DFT results

| Compound | Case | Theory | Cell spin magnetic moment [μB] | max. atomic spin moment ms [μB] |
|---|---|---|---|---|
| chalcopyrite CuBS2 | Mo_Cu center, 1 out of 10 | LDA | 0.998 | 0.451 |